Computed values

According to r2SCAN+rVV10, B2O3 (space group Cm) has a bulk modulus B of 58 GPa. When B2O3 (amorphous) is measured, the bulk modulus is 12.1 GPa (293 K).
At the r2SCAN+rVV10 level, Mg4TeSe3 (space group I-42m) shows a total magnetic moment per atom of 0.0 Bohr magnetons per atom.